Within RPBE//r2SCAN+rVV10, the reaction GeH4(g) + H* → GeH3* + H2(g) (exchange with a surface group; the molecule's Ge atom gives one of its own H atoms to the leaving group, and takes the surface's) at a surface Si atom on hydrogen-covered silicon (001) 2×1 surface (slab model with a 2.36 nm² lateral cell) (remark: not checked against measurements) is found to have an adsorption energy before reaction (negative if bound) of 0.18 eV, an energy of reaction between isolated reactants and isolated products of -0.09 eV, a reaction energy ΔE, separated reactants → adsorbed products (before desorption) of -0.09 eV and a desorption energy of the volatile product of 0.00 eV.
The reaction O-SiMe2(NMe2)* + H2O → O-SiMe(NMe2)(OH)* + CH4 (co-reactant's ligand exchange; following O-H* + SiMe2(NMe2)2 → O-SiMe2(NMe2)* + HNMe2; the grafted Si is bonded to one O of the surface) on α-cristobalite SiO2(101) with 4.9 single silanols per nm² (1.63 nm² cell) was studied in ωB97M-V//r2SCAN+rVV10 (remark: not checked against measurements), where its adsorption energy before reaction (negative if bound) equals -0.69 eV, its energy of reaction between isolated reactants and isolated products equals -1.10 eV, its reaction energy at the most stable site found, from separated reactants to separated products equals -1.38 eV, its reaction energy ΔE, separated reactants → adsorbed products (before desorption) equals -1.28 eV and its desorption energy of the volatile product equals 0.17 eV.